Calculated properties

silicon, Se_Si-Sb_Si, lowest-energy configuration for each charge state by hybrid DFT (HSE06) (remark: the pair may not be bound; a charge isn't stable at this strain) => change in defect formation energy at -1.5% volumetric strain under hydrostatic deformation, charge state +2, Fermi level at the VBM 168 meV, E_f(ε) − E_f(0) for charge state q = +2 with EF at the VBM, biaxial strain ε = -2% in the (001) plane, most favorable orientation 446 meV, E_f(ε) − E_f(0) for charge state q = +2 with EF at the VBM, biaxial strain ε = +2% in the (001) plane, most favorable orientation 35 meV, formation enthalpy change of the defect in charge state +2 with uniaxial loading along [110] to -1% strain, preferred orientation, Fermi energy at the valence-band edge 186 meV, formation enthalpy change of the defect in charge state +2 with uniaxial loading along [110] to +1% strain, preferred orientation, Fermi energy at the valence-band edge -17 meV
amorphous HfO2 with 6.7 OH per nm², then modified (OH replaced by Cl: 5.0 per nm²), recoil ejection of Cl from the surface, kick along the outward normal to the Cl atom, which has 3 Cl-Hf bonds to the surface and lies 2.01 Å below the highest atom, 1.19 nm² cell at 0 K, one trajectory after a recoil of 7.69 eV by r²SCAN molecular dynamics (remark: the fragment may still share charge with the slab where its flight was stopped; a learned potential made the glass) => restoring force on Cl at 75.82 fs 0.60 eV/Å, restoring force on Cl at 90.82 fs 0.41 eV/Å, restoring force on Cl at 105.82 fs 0.26 eV/Å
α-quartz SiO2(0001) with 9.7 nm⁻² of geminal silanols and 0.7 nm⁻² of added HF, recoil ejection of SiF(OH) from the surface, whole SiF(OH) group kicked along the outward surface normal, 2 Si–O bonds to the surface, group's Si atom 3.17 Å below the topmost atom, 1.44 nm² cell, 0 K by PBEsol on r²SCAN geometries (remark: not checked against measurements) => neutral SiF(OH) removal energy at frozen geometry 11.09 eV
Mg on Ga's site with added H near the interface of Si3N4 on the polar faces of GaN, at a depth of 3.2 Å in GaN, measured from interface 1 between its Ga face (0001) and Si3N4 by DFT (r2SCAN) (remark: one site in one model; its depth differs with its charge; this method missed its lab check) => N–H bond length in charge state 0 1.024 Å, harmonic N-H stretching-mode wavenumber (q = 0) 3376 cm⁻¹, fundamental N-H stretch frequency (anharmonic), charge state 0 3217 cm⁻¹, harmonic N-D stretch wavenumber at charge state 0 2467 cm⁻¹, ν_anh(N-D), charge 0 2382 cm⁻¹